Simulation summary

* YNiRu2B (space group P4/mmm): r²SCAN boron 2p occupation number per atom 2.5, occupied B 2p band center relative to the Fermi level -4.06 eV
* Ni3PtTe8 (space group C2/m, No. 12): r2SCAN+rVV10 DOS at EF 0.52 per eV per atom